Calculated properties

| Formula | Space group | System | Theory | Mean atomic volume [Å³ per atom] |
|---|---|---|---|---|
| Al2GaAs3 | I-4m2, #119 | at 1 GPa | LDA | 22.1 |
| SnZr3CGe3 | P3m1 | - | HISS+SOC | 20.6 |
| Al3In3Sb2As4 | P3m1, #156 | - | r²SCAN | 27.8 |
| Si4CGe3 | Amm2, #38 | at 9 GPa | r²SCAN | 17.0 |